Simulation summary

Cd4HgS5 in P63mc; Stillinger-Weber (force field); lowest zone-centre optic mode frequency (negative when imaginary): 23.91 cm^-1